First-principles data

formula, case, theory, remark, electron affinity (EA) [eV]
1T-SSeSn, "sheet, 1 layer", PBE+D3(BJ), doubtful, 5.1
2H-I2Pb, "sheet, 2 layers", RPBE, -, 3.6